Computed values

Interstitial Fe in Ti3SiC2 (space group P63/mmc) was studied in PBEsol on r2SCAN geometries, where its magnetic moment of Fe equals 0 μB.